{"formula": "amorphous ternary oxide containing indium and gallium in a mole ratio of 1 to 1", "case": "O atom (bonded to 1 In and 2 Ga at 1.90 to 2.24 Å), defect-free, melt-quenched sample 1", "xc": "r²SCAN", "remark": "such values missed their lab check; a learned potential made the glass", "electric quadrupole coupling constant C_Q of the O-17 nucleus [MHz]": 5.86, "quadrupolar asymmetry parameter ηQ": 0.20}
{"formula": "hydroxylated α-Al₂O₃(0001) (15.3 bridging OH/nm²)", "case": "band of the bend of OH bonded to two Al (mixed with the bend of OH bonded to two Al and Hf; the highest in wavenumber of 4 such; one mode per cell) at the reacting site after the step O-H* + Hf(MeCp)2Me(OMe) → O-Hf(MeCp)2(OMe)* + CH4, computational cell 1.4 nm² in area", "xc": "GGA-PBEsol", "remark": "not checked against measurements; the product may have lower forms; rough, from few k-points", "IR intensity per cell summed over both in-plane directions [km/mol]": 93}
{"formula": "wurtzite GaN", "sg": "P63mc", "case": "interstitial F, charge -1, no free-carrier scattering, 1e20 defects/cm³, averaged over directions", "xc": "HSE06 (partly with r2SCAN force constants) + T-matrix and Boltzmann transport", "remark": "the same calculation in r2SCAN missed its lab check on dopants that give free carriers; the defect's scattering is probably a little low", "κ_lat(200 K) [W/m-K]": 257, "κ_lat(400 K) [W/m-K]": 125, "κ_lat(600 K) [W/m-K]": 83.7}
{"formula": "monoclinic Ga₂O₃", "case": "(Sn_{Ga}–Hᵢ) defect complex, charge 0, at a 6-fold site of Ga, Cs symmetry, local vibrational mode: the highest of 3, an asymmetric Ga-H-Ga stretch", "xc": "PBEsol at r2SCAN's lattice", "harmonic vibrational frequency [1/cm]": 1574}
{"formula": "Pca2_1 HfO₂ (101) slab in vacuum (4 cation layers)", "case": "polar axis [001], no adsorbates", "xc": "r2SCAN+rVV10", "remark": "not checked against measurements; the k-mesh can miss a band edge", "Eea relative to the bulk conduction-band edge (positively polarised face) [eV]": 1.02, "electron affinity from the bulk CBM at the negative polar surface [eV]": 2.15}
{"formula": "bare IrO₂(110) surface", "case": "etch step NF3(g) → F (on 1 Ir) + NF2 (on 1 Ir) (NF3 breaking its N-F bond), periodic surface cell, 1.20 nm² in area", "xc": "r2SCAN+rVV10", "remark": "a structure isn't fully relaxed", "zero-point correction to ΔEr, infinitely separated reactants to product [eV]": 0.03}
{"formula": "D022 HfAl₃", "sg": "I4/mmm", "case": "D0_22 structure", "xc": "HSE06", "remark": "not checked against measurements", "ρλ along the a axis at constant λ [×10⁻¹⁶ Ω m²]": 14.9, "ρ₀λ product along c (constant mean free path approximation) [×10⁻¹⁶ Ω m²]": 16.3, "ρλ averaged over directions at constant λ [×10⁻¹⁶ Ω m²]": 15.3}
{"formula": "Pd adatom on the Si-terminated PdSi(011) surface (MnP structure)", "case": "most stable bulk-truncated termination", "xc": "r2SCAN + transition-state theory with r2SCAN vibrations", "remark": "this method missed its lab check on pure metals' adatoms; this ideal face wouldn't be stable in equilibrium", "log₁₀(D⊥ / cm² s⁻¹) of the defect at 300 °C, perpendicular to [100]": -8.1, "log10 of the surface mass-transport diffusivity δD (cm³/s) at 100 °C across [100], stoichiometric crystal": -35.4, "log10 of the surface mass-transport diffusivity δD (cm³/s) at 300 °C across [100], stoichiometric crystal": -26.2, "log10 of the surface mass-transport diffusivity δD (cm³/s) at 400 °C across [100], stoichiometric crystal": -23.7}
{"formula": "perovskite CaTiO3", "case": "(111) film clamped to the lattice of SrRuO3, space group Pc, pseudocubic axes a ≤ b ≤ c, single domain at 0 K and fixed strain", "xc": "r2SCAN+rVV10 with PBEsol's Born charges and ε∞", "remark": "this method missed its lab check; the field probably drives it into or near another form; the cell is polar, so this may be a frozen ferroelectric's response; r2SCAN+rVV10 overestimates undoped CaTiO3's permittivity", "large-signal out-of-plane permittivity over ±1 MV/cm": 219, "induced out-of-plane polarisation at a field of 1 MV/cm, in the stiffer sense [μC cm⁻²]": 10.86, "stored energy density U (E = 1 MV/cm, out of plane, stiffer polarity) [J/cm³]": 5.24}
{"formula": "reaction MoO(acac)2(OH)* + H* → MoO(acac)2* + H2O* on Mo(110)", "case": "acac: acetylacetonate", "xc": "r2SCAN+rVV10//rev-vdW-DF2", "remark": "this method puts whole depositions too far uphill", "reaction energy for separately adsorbed reactants and products [eV]": 0.89}
{"formula": "the reaction CH3C(C)CHC(C)CH2* → CH3C(C)CH* + CH2CC* on Ru(10-15)", "xc": "harmonic transition-state theory on r2SCAN+rVV10//rev-vdW-DF2", "remark": "the same calculation in rev-vdW-DF2 missed its lab check on barriers", "decadic logarithm of the forward rate coefficient in s⁻¹ at 200 °C": -0.1, "decadic logarithm of the forward rate coefficient in s⁻¹ at 300 °C": 2.3, "decadic logarithm of the forward rate coefficient in s⁻¹ at 400 °C": 4.0, "base-10 logarithm of the per-site reverse rate constant in s⁻¹ at 300 °C and unit coverages": 2.9}
{"formula": "Ga,Sc-codoped polar orthorhombic (Pca2_1) Hf₀.₅Zr₀.₅O₂ with Ga on 6.25% and Sc on 6.25% of the cation sites and compensating vacancies on 3.12% of the O sites", "case": "all stresses relaxed to zero, one SQS model Hf₁₄Zr₁₄Ga₂Sc₂O₆₂, homogeneous (not domain-wall) switching with polar and spacer layers swapped", "xc": "r2SCAN+rVV10", "remark": "a more distorted form of the stress-free polar phase is lower", "V/N_cation at the transition state [Å^3]": 33.33, "calculated E_gap (at the transition state) [eV]": 3.49}
{"formula": "amorphous ternary oxide containing indium and zinc in a mole ratio of 1 to 3", "case": "O atom (bonded to 1 In and 3 Zn; 2.92 Å from the defect) at interstitial H (charge -1; as H on metal; nearest metals Zn at 1.7 Å, Zn at 1.7 Å, Zn at 2.9 Å, In at 2.9 Å and Zn at 3.1 Å)", "xc": "r²SCAN", "remark": "such values missed their lab check; a learned potential made the glass; usually not the lowest form at this charge", "electric quadrupole coupling constant C_Q of the O-17 nucleus [MHz]": 2.13, "quadrupolar asymmetry parameter ηQ": 0.78}
{"formula": "5-layer stack of BN in Ab Ca Bc Cb Ba stacking", "case": "anion positions in capital letters, lowest atomic plane first", "xc": "rev-vdW-DF2", "remark": "not checked against measurements", "valence band maximum with respect to the top-surface vacuum level [eV]": -5.924, "CBM vs. vacuum (top surface) [eV]": -1.733}
{"formula": "clean (111) surface of iridium", "case": "MoOCl4 adsorbed, 1.02 nm² of surface per supercell", "xc": "r2SCAN+rVV10", "remark": "a lower, reacted state exists; the adsorbed molecule has a nearly broken bond", "ΔE_ads for the molecularly adsorbed state (negative = stable) [eV]": -3.45}
{"formula": "NbBr₅ + SiCl₃ → NbBr₄ + SiBrCl₃ reaction with all species adsorbed on Si-terminated NbSi₂(101̄2)", "xc": "rev-vdW-DF2", "remark": "this method missed its lab check; further bonds break past the saddle", "reaction barrier referenced to the separately adsorbed reactants [eV]": 1.06}
{"formula": "wurtzite ZnO", "sg": "P63mc", "case": "N on O's site next to a vacancy of O, charge -1", "xc": "r²SCAN", "remark": "such values missed their lab check", "initial-state contribution to the O 1s XPS binding-energy shift from the pristine crystal, averaged over 2 atoms 2.8 Å from the defect centre [eV]": -0.52, "initial-state contribution to the O 1s XPS binding-energy shift from the pristine crystal, averaged over 2 atoms 3.5 Å from the defect centre [eV]": -0.34, "O 1s binding energy shift relative to defect-free bulk in the initial-state approximation (single atom 3.9 Å from the defect centre) [eV]": -0.37, "initial-state contribution to the O 1s XPS binding-energy shift from the pristine crystal, averaged over 2 atoms 4.2 Å from the defect centre [eV]": -0.34, "initial-state contribution to the O 1s XPS binding-energy shift from the pristine crystal, averaged over 2 atoms 4.5 Å from the defect centre [eV]": -0.33}
{"formula": "gas-phase reaction Ti(MeCp)(NEt2)3 → Ti(MeCp)(NEt2)2 + NEt2", "xc": "PBE0-D3(BJ)", "remark": "not checked against measurements", "reaction enthalpy for bond cleavage at 298 K [kJ/mol]": 242.6, "ΔS(298 K, 1 bar) for the reaction [J/(mol K)]": 234}
{"formula": "gaseous SiMe3(dmae)", "case": "name: (2-dimethylaminoethoxy)trimethylsilane", "xc": "ωB97M-V without VV10//ωB97X-D3(BJ)", "remark": "not checked against measurements", "isotropic static electronic polarizability [Å^3]": 18.8}
{"formula": "the first transition state in the aqueous oxidation of the Si-Si bond of SiH2(OH)-Si(GeH3)3 (a cluster model of SiGe) by HO2⁻", "case": "3 further explicit waters, etchant at 1 mol/L, multistep oxidation; at this point: Si-O forms", "xc": "ωB97M-V/SMD//B3LYP-D4", "WBI(Si–Si_leaving)": 0.91, "IAO atomic charge at the Si centre [e]": 0.92, "q_IAO(leaving Si) [e]": -0.08, "Si-O Wiberg bond order (forming bond)": 0.22}
{"formula": "dissociative electron ionisation of an isolated C₂H₃ molecule into CH₂C⁺, atomic hydrogen and 2 outgoing electrons", "case": "parent molecule: vinyl radical", "xc": "r2SCAN-D4//ωB97X-D3(BJ)", "remark": "not checked against measurements", "thermodynamic threshold energy at 0 K [eV]": 14.76}
{"formula": "SiH2(NEt2)2 adsorbed on amorphous SiO2 with 4.1 Si-CH3 per nm²", "case": "intact molecule, surface coverage 0.69 nm^-2", "xc": "r2SCAN+rVV10", "remark": "not checked against measurements; one small patch, and a learned potential made the glass", "adsorption energy, negative when adsorption is favourable [eV]": -0.72}
{"formula": "CdTe", "sg": "F4̄3m", "case": "glide on (111) with slip vector 1/6[112̄], glide set, εxx = εyy = +2% with z along the slip-plane normal", "xc": "HSE06 on r2SCAN geometries", "remark": "not checked against measurements", "γus (normal relaxation only) [mJ/m²]": 448, "generalized stacking fault energy (GSFE) at the end of the slip path, relaxed only normal to the fault plane [mJ/m²]": 12.1}
{"formula": "a parallel bilayer of InSe in AbbA BccB stacking", "case": "at +4% biaxial strain, sites lettered from the bottom, anions in capitals", "xc": "HSE06-D3(BJ) on r2SCAN+rVV10 geometries", "remark": "not checked against measurements", "potential step ΔV (upper minus lower vacuum) [mV]": 31.2}
{"formula": "oxygen vacancy in amorphous In–Zn–O (In:Zn = 1:2)", "case": "model 7 (156 atoms/cell), Fermi level at EC, reservoir ½O₂", "xc": "HSE06 (relaxed in HSE06)", "remark": "a learned potential made the glass; not checked against measurements", "formation plus migration energy for long-range diffusion, from the lowest-energy site, charge state +2 [eV]": 2.63}
{"formula": "w-Ga₀.₇₅Sc₀.₂₅N:Y with Y at 2.08% of cation sites", "case": "no applied stress, one SQS realization with cell contents Ga₃₅Sc₁₂YN₄₈", "xc": "r2SCAN+rVV10", "remark": "not checked against measurements", "square of the thickness-mode electromechanical coupling factor kt [%]": 8.0}
{"formula": "gaseous ZnEt(vinyl)", "case": "name: ethyl(vinyl)zinc", "xc": "binary-encounter-Bethe (BEB) theory on Hartree-Fock orbitals with an ωB97M-V threshold", "remark": "not checked against measurements", "electron-impact ionisation rate coefficient for Maxwellian electrons at kT = 2 eV [m³/s]": 4.4e-16, "electron-impact ionisation rate coefficient for Maxwellian electrons at kT = 3 eV [m³/s]": 3.2e-15, "electron-impact ionisation rate coefficient for Maxwellian electrons at kT = 5 eV [m³/s]": 1.9e-14, "electron-impact ionisation rate coefficient for Maxwellian electrons at kT = 10 eV [m³/s]": 9.6e-14}
{"formula": "amorphous In-Ga-Zn oxide (In:Ga:Zn = 1:2:1)", "case": "In atom (bonded to 5 O; to 6 O without the defect; 3.87 Å from the defect) at interstitial H (charge -1; as H on metal; nearest metals Zn at 1.6 Å, In at 1.9 Å, Ga at 2.8 Å, In at 2.9 Å and In at 2.9 Å)", "xc": "HSE06 on r2SCAN geometries", "remark": "such values missed their lab check, which had only other elements; a learned potential made the glass; usually not the lowest form at this charge", "QCC C_Q for In-115 [MHz]": -374}
{"formula": "In-Ga-Zn oxide (amorphous, 3:1:2 metal atomic ratio)", "case": "O atom (neighbours Ga at 1.84 Å (which has 4 O), Zn at 1.96 Å (4 O), In at 2.16 Å (6 O)), quenched configuration 1, free of defects, after an energy-lowering rearrangement, broadening width 1 eV, measured ZnO peak used as the energy calibration standard", "xc": "r2SCAN with a full core hole", "remark": "such values missed their lab check; a learned potential made the glass", "O K-edge onset energy (σ = 0.25 Mb) [eV]": 531.78, "E_centroid (O K-edge XAS, 528–548 eV) [eV]": 538.53, "X-ray absorption peak energy Ep (O K edge, 1st of 3 peaks) [eV]": 533.1, "position of the 2nd of 3 oxygen K-edge absorption peaks [eV]": 537.4, "O K-edge XANES peak position (peak 3 of 3) [eV]": 546.2}
{"formula": "an O vacancy near the interface of amorphous SiO2 on amorphous InGaZnO4 (model 2)", "case": "1.8 Å into the amorphous SiO2 from interface 1, total charge 0, reaction: Si-Si + NH3 → Si-NH2 + H-Si", "xc": "HSE06", "remark": "one path at one site in one model; may include a change elsewhere in the stack; not checked against measurements", "total-energy change from initial to final state [eV]": -2.11}
{"formula": "gas-phase reaction AlH3(NMe3) → AlH(NMe3) + H2", "xc": "transition-state theory on r2SCAN-D4//PBE0-D3(BJ)", "remark": "not checked against measurements", "log10 k∞ (s⁻¹) at 200 °C": -14.0, "log10 k∞ (s⁻¹) at 300 °C": -9.1, "log10 k∞ (s⁻¹) at 400 °C": -5.7}
{"formula": "formation of the BCl(PH₃)⁺/Cl⁻ ion pair in electron collisions with free BCl₂(PH₃) molecules", "xc": "CCSD(T)//ωB97X-D3(BJ)", "remark": "not checked against measurements", "thermodynamic threshold energy at 0 K [eV]": 7.70}